DFT results

1. amorphous Ga-Zn-O with Ga:Zn = 1:2, O atom (neighbours Ga at 1.85 Å (which has 3 O), Ga at 1.88 Å (4 O), Zn at 2.01 Å (4 O); 2.07 Å from the defect) at an O vacancy (charge +1; the missing O was bonded to 1 Ga and 3 Zn; nearest metals Ga at 1.6 Å, Zn at 2.3 Å, Zn at 2.4 Å, Zn at 2.5 Å and Ga at 3.5 Å): HSE06 on r2SCAN geometries (remark: not checked against measurements; a learned potential made the glass; this form is never the stable one in HSE06) isotropic ¹⁷O hyperfine coupling -24.5 MHz, principal ¹⁷O hyperfine value (smallest in size) -15.4 MHz, principal ¹⁷O hyperfine value (middle in size) -15.7 MHz, principal ¹⁷O hyperfine value (largest in size) -42.5 MHz
2. amorphous InGaZnO4 of low density (5.24 g/cm³), O atom (neighbours In at 2.12 Å (which has 4 O), In at 2.20 Å (5 O), Ga at 2.21 Å (4 O), In at 2.44 Å (5 O); 3.09 Å from the defect) at an O vacancy (charge +1; the missing O was bonded to 2 Ga and 1 Zn; nearest metals Ga at 1.8 Å, Zn at 2.1 Å, Ga at 2.5 Å, In at 3.4 Å and In at 3.7 Å): HSE06 on r2SCAN geometries (remark: not checked against measurements; a learned potential made the glass; this form is never the stable one in HSE06) isotropic ¹⁷O hyperfine coupling -70.5 MHz, principal ¹⁷O hyperfine value (smallest in size) -57.5 MHz, principal ¹⁷O hyperfine value (middle in size) -57.8 MHz, principal ¹⁷O hyperfine value (largest in size) -96.2 MHz
3. amorphous In-Ga-O with In:Ga = 1:5, O atom (neighbours Ga at 1.81 Å (which has 5 O), Ga at 1.89 Å (3 O), Ga at 2.09 Å (5 O); 3.28 Å from the defect) at an O vacancy holding one H (charge 0; as H on metal; the missing O was bonded to 3 Ga; nearest metals Ga at 1.9 Å, Ga at 1.9 Å, Ga at 2.0 Å, Ga at 3.1 Å and Ga at 3.6 Å): HSE06 on r2SCAN geometries (remark: not checked against measurements; a learned potential made the glass; this form is never the stable one in HSE06) isotropic ¹⁷O hyperfine coupling -29.6 MHz, principal ¹⁷O hyperfine value (smallest in size) -19.3 MHz, principal ¹⁷O hyperfine value (middle in size) -19.8 MHz, principal ¹⁷O hyperfine value (largest in size) -49.6 MHz
4. amorphous In-Zn oxide (In:Zn = 1:1), O atom (neighbours Zn at 1.98 Å (which has 4 O), Zn at 2.02 Å (4 O), Zn at 2.13 Å (4 O), In at 2.15 Å (6 O); 2.47 Å from the defect) at interstitial H (charge 0; as H on metal; nearest metals Zn at 1.7 Å, In at 2.1 Å, Zn at 2.4 Å, Zn at 2.9 Å and In at 3.0 Å): r2SCAN meta-GGA (remark: a learned potential made the glass; the structure isn't a minimum in HSE06; this form is never the stable one in HSE06) isotropic ¹⁷O hyperfine coupling -26.3 MHz, principal ¹⁷O hyperfine value (smallest in size) -6.8 MHz, principal ¹⁷O hyperfine value (middle in size) -6.9 MHz, principal ¹⁷O hyperfine value (largest in size) -65.3 MHz
5. amorphous In-Ga-Zn oxide (In:Ga:Zn = 2:1:3), O atom (neighbours Zn at 2.00 Å (which has 4 O), In at 2.07 Å (5 O), In at 2.18 Å (6 O), In at 2.20 Å (4 O); 2.6 Å from the defect) at an O vacancy (charge +1; the missing O was bonded to 2 In and 2 Zn; nearest metals Zn at 2.0 Å, In at 2.1 Å, In at 2.4 Å, Zn at 2.8 Å and In at 3.4 Å): r2SCAN meta-GGA (remark: not checked against measurements; a learned potential made the glass; it may ionize in a larger cell; this form is never the stable one in HSE06) isotropic ¹⁷O hyperfine coupling -60.0 MHz, principal ¹⁷O hyperfine value (smallest in size) -51.2 MHz, principal ¹⁷O hyperfine value (middle in size) -51.6 MHz, principal ¹⁷O hyperfine value (largest in size) -77.2 MHz
6. amorphous oxide with a metal composition of In:Ga:Zn = 1:1:2, O atom (neighbours Ga at 1.81 Å (which has 3 O), Zn at 1.99 Å (4 O), Zn at 2.11 Å (4 O), In at 2.30 Å (6 O); 3.06 Å from the defect) at an O vacancy (charge +1; the missing O was bonded to 1 In and 2 Ga; nearest metals Ga at 1.8 Å, Ga at 1.8 Å, In at 2.3 Å, Zn at 3.1 Å and Ga at 3.4 Å): HSE06 on r2SCAN geometries (remark: not checked against measurements; a learned potential made the glass; this form is never the stable one in HSE06) isotropic ¹⁷O hyperfine coupling -24.2 MHz, principal ¹⁷O hyperfine value (smallest in size) -15.4 MHz, principal ¹⁷O hyperfine value (middle in size) -15.5 MHz, principal ¹⁷O hyperfine value (largest in size) -41.7 MHz
7. amorphous Ga-Zn-O with Ga:Zn = 1:5, O atom (neighbours Ga at 1.85 Å (which has 4 O), Zn at 1.90 Å (4 O), Zn at 1.92 Å (3 O); 2.45 Å from the defect) at interstitial H (charge 0; as H on metal; nearest metals Zn at 1.6 Å, Zn at 1.7 Å, Zn at 2.6 Å, Zn at 2.7 Å and Ga at 3.3 Å): r2SCAN meta-GGA (remark: a learned potential made the glass; the structure isn't a minimum in HSE06; this form is never the stable one in HSE06) isotropic ¹⁷O hyperfine coupling -10.9 MHz, principal ¹⁷O hyperfine value (smallest in size) 2.2 MHz, principal ¹⁷O hyperfine value (middle in size) 2.3 MHz, principal ¹⁷O hyperfine value (largest in size) -37.2 MHz
8. Ga<sub>2</sub>O<sub>3</sub> (amorphous), O atom (neighbours Ga at 1.85 Å (which has 3 O), Ga at 1.91 Å (5 O), Ga at 1.95 Å (5 O); 2.91 Å from the defect) at an O vacancy (charge +1; the missing O was bonded to 3 Ga; nearest metals Ga at 1.7 Å, Ga at 2.0 Å, Ga at 2.3 Å, Ga at 3.1 Å and Ga at 3.6 Å): HSE06 on r2SCAN geometries (remark: not checked against measurements; a learned potential made the glass; this form is never the stable one in HSE06) isotropic ¹⁷O hyperfine coupling -49.9 MHz, principal ¹⁷O hyperfine value (smallest in size) -38.6 MHz, principal ¹⁷O hyperfine value (middle in size) -38.7 MHz, principal ¹⁷O hyperfine value (largest in size) -72.4 MHz
9. amorphous In-Zn oxide (In:Zn = 1:2), O atom (neighbours Zn at 1.94 Å (which has 4 O), Zn at 1.94 Å (4 O), Zn at 1.99 Å (4 O), In at 2.35 Å (6 O); 2.37 Å from the defect) with the most spin in its sphere at interstitial H (charge 0; as H on metal; nearest metals Zn at 1.8 Å, Zn at 2.0 Å, In at 2.2 Å, Zn at 3.1 Å and Zn at 3.1 Å): r2SCAN meta-GGA (remark: a learned potential made the glass; the structure isn't a minimum in HSE06; this form is never the stable one in HSE06) isotropic ¹⁷O hyperfine coupling -36.0 MHz, principal ¹⁷O hyperfine value (smallest in size) -3.0 MHz, principal ¹⁷O hyperfine value (middle in size) -3.0 MHz, principal ¹⁷O hyperfine value (largest in size) -101 MHz
10. amorphous oxide with a metal composition of In:Ga:Zn = 3:1:2, O atom (neighbours Zn at 1.99 Å (which has 4 O), In at 2.12 Å (4 O), In at 2.13 Å (6 O), In at 2.45 Å (6 O); 3.62 Å from the defect) at an O vacancy holding one H (charge 0; as H on metal; the missing O was bonded to 3 In and 1 Ga; nearest metals In at 2.0 Å, Ga at 2.1 Å, In at 2.2 Å, In at 2.3 Å and Zn at 3.2 Å): r2SCAN meta-GGA (remark: not checked against measurements; a learned potential made the glass; it may ionize in a larger cell; this form is never the stable one in HSE06) isotropic ¹⁷O hyperfine coupling -61.8 MHz, principal ¹⁷O hyperfine value (smallest in size) -45.6 MHz, principal ¹⁷O hyperfine value (middle in size) -45.8 MHz, principal ¹⁷O hyperfine value (largest in size) -94.1 MHz
11. amorphous In-Zn oxide (In:Zn = 1:3), O atom (neighbours Zn at 1.92 Å (which has 3 O), Zn at 1.99 Å (4 O), Zn at 2.02 Å (4 O), In at 2.20 Å (6 O); 2.75 Å from the defect) at an O vacancy (charge +1; the missing O was bonded to 1 In and 3 Zn; nearest metals Zn at 1.6 Å, In at 2.1 Å, Zn at 2.1 Å, Zn at 2.5 Å and Zn at 3.1 Å): r2SCAN meta-GGA (remark: not checked against measurements; a learned potential made the glass; it may ionize in a larger cell; this form is never the stable one in HSE06) isotropic ¹⁷O hyperfine coupling -39.1 MHz, principal ¹⁷O hyperfine value (smallest in size) -31.8 MHz, principal ¹⁷O hyperfine value (middle in size) -32.1 MHz, principal ¹⁷O hyperfine value (largest in size) -53.4 MHz
12. amorphous oxide with a metal composition of In:Ga:Zn = 1:1:4, O atom (neighbours Zn at 1.95 Å (which has 3 O), Zn at 1.95 Å (4 O), Zn at 1.96 Å (4 O), Zn at 2.18 Å (5 O); 3.51 Å from the defect) at an O vacancy (charge +1; the missing O was bonded to 4 Zn; nearest metals Zn at 2.0 Å, Zn at 2.1 Å, Zn at 2.2 Å, Zn at 3.2 Å and Zn at 3.3 Å): LAK on r2SCAN geometries (remark: not checked against measurements; a learned potential made the glass; this form is never the stable one in HSE06) isotropic ¹⁷O hyperfine coupling -39.8 MHz, principal ¹⁷O hyperfine value (smallest in size) -31.7 MHz, principal ¹⁷O hyperfine value (middle in size) -32.0 MHz, principal ¹⁷O hyperfine value (largest in size) -55.8 MHz